Crystal  Space group  Case  Theory  Remark  Result  lab value
tristrontium aluminate (Sr$_{3}$Al$_{2}$O$_{6}$)  C2/c  -  HSE  -  calculated smallest direct gap 4.56 eV  Sr3Al2O6 (Pa-3): band gap 6.3 eV
Fe4CoGa  P4/mmm  -  r²SCAN  -  mean atomic volume 11.9 Å³ per atom  -
AgCoPO4  P-1  -  r2SCAN+U+rVV10  -  maximum magnetic moment on an individual atom 2.61 μ_B; saturation magnetic polarisation J$_{s}$ 0.00 T; energy of the lowest non-ferromagnetic order relative to the ferromagnetic state -4 meV per magnetic atom  -
ordered MgTe$_{0.2}$Se$_{0.8}$  Immm  -  diffusion Monte Carlo on cohesion (with LDA's fixed nodes)  -  atomisation energy per atom calculated with diffusion QMC 3.46 eV atom⁻¹  -
TiAsTe  Immm  -  anisotropic Eliashberg theory in r2SCAN  -  anisotropic Eliashberg T$_{c}$ (r2SCAN) 0.0 K  -
zinc-blende ZnS  F-43m  -  r2SCAN+rVV10  -  B$_{0}$ 81 GPa  bulk modulus 78 GPa (cubic, polycrystal, 293 K)
Zn$_{3}$MnFe$_{8}$O$_{16}$  P$\bar{4}$m2  -  r2SCAN+U  -  B$_{0}$ 181 GPa  -
Y$_{3}$GaN$_{2}$  P6$_{3}$/mmc  -  r²SCAN  -  crystallographic density D$_{x}$ 5.59 g/cm^3; formation energy ΔE$_{cp}$ relative to the most competing phases 117 meV per atom; E$_{coh}$ per atom 5.57 eV atom⁻¹; density of states at the Fermi energy 0.33 per eV per atom  -
YCuSn$_{2}$  P4/nmm  -  r²SCAN  -  formation energy per atom -0.48 eV atom⁻¹  -
AcAgBi$_{2}$  P4/nmm  (102) face  r2SCAN+rVV10  -  work function φ 3.72 eV  -
BaAl$_{2}$GeS$_{6}$  P1  (010) face  r²SCAN  -  surface formation energy 0.46 J/m²  -
half-Heusler titanium cobalt antimonide  -  (111) face, NSP calculation  r²SCAN  may be polar  surface formation energy 1.97 J/m²  -